Calculated properties

Crystal & Space group & System & Theory & Result \\
\hline
ordered In$_{0.25}$Al$_{0.75}$N & P3m1, trigonal & - & PET-OMat-S (machine-learned potential) & mean atomic volume 11.9 A^3/atom \\
CuGaS$_{2}$ (11$\bar{2}$0) & P3m1, trigonal & 7.5 Å film & LDA & electron affinity χ 4.31 eV \\